Crystal; Space group; System; Theory; Remark; Result
Ti2MoC2Si; P3m1; -; DFT-HSE06; -; calculated energy band gap 0.00 eV
KNaIn2Br4; P2/m; -; DFT-PBEsol; -; average volume per atom 32.8 Å³/atom
ordered Mg0.8Zn0.2O; I4/mmm, #139; at 12 gigapascals; DD-r²SCANH; -; calculated minimum direct energy gap 7.747 eV
Nb3AsP2; Fdd2, #43; -; DFT-PBEsol; -; "modulus of rigidity (Hill average) 110.5 GPa; E_Hill 278.5 GPa; νH 0.261; longitudinal sound velocity vl (polycrystalline) 6.904 km s⁻¹; vt (polycrystal) 3.929 km s⁻¹; Debye temperature from elastic constants 515.2 K"
SnWS2Te2; P3m1, #156; -; r²SCAN+rVV10; -; calculated energy band gap 0.00 eV
Ti2Mo2C3; I4/mmm, #139; -; PET-OMat-S (machine-learned potential); -; "modulus of rigidity (Hill average) 128.0 GPa; E_Hill 324.2 GPa; elastic stiffness coefficient c11 500.1 GPa; elastic stiffness coefficient c12 134.7 GPa; elastic stiffness coefficient c13 106.3 GPa; elastic stiffness coefficient c33 401.4 GPa"
MgZn2S2Se; P3m1, #156; +1% (0001) biaxial strain; DFT-PBEsol; -; average volume per atom 21.7 Å³/atom
Pd9AlIn2; Immm, #71; +2.4% (001) biaxial strain; DFT-r2SCAN; without LO-TO splitting; highest optical phonon frequency at Γ 246 cm-1
AlB2N3; I-4m2, #119; -0.5% (001) biaxial strain; DFT (LDA); -; calculated energy band gap 3.12 eV
LiBS2; I-42d; -; DFT-r2SCAN; -; calculated energy band gap 2.82 eV
Na3Ba3AsSb2; P-62m, #189; -; DFT (LDA); without LO-TO splitting; highest optical phonon frequency at Γ 183 cm-1
Hf2ZrMoSe8; C2/m; -; rVV10; not the ground state; lowest q = 0 optical phonon frequency ν_opt (minus sign if imaginary) 45.74 cm-1
Ir3Cu; P4/mmm, #123; -; DFT (LDA); -; "N(E) within ~0.2 eV of EF 0.697 states/eV per atom; mean Fermi velocity ⟨vF⟩ 5.372 10⁵ m/s"
ordered Sr0.5Ca0.5YAu2Zn2; C2/m, #12; -; DFT-HSE06; -; average volume per atom 22.7 Å³/atom
In2BiSbS2; Cm, #8; uniaxial [010] strain of -3%; r²SCAN+D3(BJ); -; average volume per atom 29.5 Å³/atom
ordered Ge2Te0.5Se0.5S2; P1, #1; -; DFT-r2SCAN; -; formation energy per atom -0.20 eV/atom